r²SCAN+D4 gives GdSI (Pmmn) a magnetic moment of 0.00 μ_B/atom.
r2SCAN gives Ba2PdPt2 (#64) a magnetic moment of 0.00 μ_B/atom.
r2SCAN predicts that CeNiGa2 (#63) has a magnetic moment of 0.01 μ_B/atom.
r2SCAN predicts that LaN (#160) has a magnetic moment of 0.00 μ_B/atom.
r²SCAN+D4 predicts that ThTeI2 (#12) has a magnetic moment of 0.00 μ_B/atom.
r2SCAN predicts that Tm5Pd2Tl (#140) (remark: 4f moments left out) has a magnetic moment of 0.00 μ_B/atom.
r2SCAN gives La3Fe2H13 (R3m) a magnetic moment of 0.00 μ_B/atom.
r2SCAN predicts that Yb3S2F4 (#139) has a magnetic moment of 0.22 μ_B/atom.
r2SCAN predicts that BeMoO4 (#152) has a magnetic moment of 0.00 μ_B/atom.
r2SCAN gives Pb3BrF5 (#160) a magnetic moment of 0.00 μ_B/atom.
r2SCAN predicts that AcPd2Ga2 (#139) has a magnetic moment of 0.00 μ_B/atom.
r2SCAN predicts that B2SeS (P3m1) has a magnetic moment of 0.00 μ_B/atom.
r2SCAN gives LaErAl4 (R-3m) (remark: 4f moments left out) a magnetic moment of 0.00 μ_B/atom.
r2SCAN predicts that ScInO3 (R-3) has a magnetic moment of 0.00 μ_B/atom.
r2SCAN gives UCoSb2 (#139) a magnetic moment of 0.00 μ_B/atom.
LDA gives NaLi2Ag (#123) a magnetic moment of 0.00 μ_B/atom.
r2SCAN gives K2ZnSi2O6 (#20) a magnetic moment of 0.00 μ_B/atom.
r2SCAN gives ThCo2GaGe (#107) a magnetic moment of 0.00 μ_B/atom.
PBE gives CsNi2P2 (I4/mmm) a magnetic moment of 0.00 μ_B/atom.
r2SCAN predicts that SrCeCu2O4 (#15) has a magnetic moment of 0.00 μ_B/atom.
r²SCAN+rVV10 predicts that ScPd2Tl (#225) has a magnetic moment of 0.00 μ_B/atom.
PBEsol predicts that CsLaRh4As4 (#123) has a magnetic moment of 0.00 μ_B/atom.
r²SCAN+rVV10 predicts that Ba2ZnTeO6 (#225) has a magnetic moment of 0.00 μ_B/atom.
r2SCAN gives Na3Zn2SbO6 (C2/m) a magnetic moment of 0.00 μ_B/atom.
r2SCAN gives Hf4CS (Pnma) a magnetic moment of 0.00 μ_B/atom.
r2SCAN gives Y2Fe2Br (#187) (remark: the magnetic order is undecided) a magnetic moment of 0.00 μ_B/atom.
r2SCAN predicts that Mg2Ir5B2As (P4/mbm) has a magnetic moment of 0.00 μ_B/atom.
r2SCAN gives β-MnB a magnetic moment of 1.04 μ_B/atom. In experiments on it, the saturation moment per atom is 0.96 μB (0 K).
vdW-DF3-opt2 gives Pm2SnI2 (#166) (remark: 4f moments left out) a magnetic moment of 0.00 μ_B/atom.
r2SCAN predicts that Gd2Fe2I (#187) (remark: the magnetic order is undecided) has a magnetic moment of 2.29 μ_B/atom.
r²SCAN+rVV10 gives CaScPd2 (#225) a magnetic moment of 0.00 μ_B/atom.
PBE predicts that B2 YCd (#221) has a magnetic moment of 0.00 μ_B/atom.